HSE06 predicts that trigonal KNa$_2$H$_3$ (P$\bar{3}$m1, #164) has a computed band gap of 4.54 eV.

DD-r²SCANH with spin-orbit coupling gives trigonal Li$_2$HfF$_6$ (P$\bar{3}$1m, #162) a computed band gap of 13.43 eV.